Computed values

Task: estimate the r²SCAN result for the (113) surface plane of orthorhombic WGe2 (Pnma).
Answer: surface energy 1.87 J/m2

Q: What does full matrix elements in PBEsol, on HSE06's bands give for orthorhombic Cd2ZnS3 (Imm2)?
A: The electron mobility from full matrix elements is 430 cm²/(V s).

Q: What does r2SCAN, at 300 K with vibrations give for Mn2Fe3Al4 (P-3m1)?
A: The volume at 300 K with vibrations by r2SCAN is 13.25 Å³ per atom.

Q: What does G₀W₀@r2SCAN (with r2SCAN's spin-orbit coupling added) give for orthorhombic SrLu2Se4 (Pnma)?
A: The theoretical least direct gap by G0W0 with spin-orbit coupling is 2.72 eV and the theoretical excess of the least direct gap over the band gap by G0W0 with spin-orbit coupling is 0.00 eV.